ωB97M-V/SMD//B3LYP-D4 with no outer waters run on [Cu(CH4N2O)(H2O)2]+ (solvent: water), distorted T-shaped, singlet, ligand bound by 1 carbonyl O; ligand, in any protonation state: urea finished: Wiberg bond order from Cu to the ligand's carbonyl O = 0.22, lowest Wiberg index between copper and an aqua ligand = 0.06, maximum Cu–OH₂ Wiberg bond index = 0.17